compound, system, method, remark, min E_seg vs. substitutional solute in bulk Rh (E_seg < 0: segregation favored) [eV]
fcc Rh Σ3(111)[1-10] symmetrical tilt grain boundary with Ag solute, one segregated atom for every 0.75 nm² of boundary, DFT (PBEsol), the same calculation in r2SCAN missed its lab check, -0.09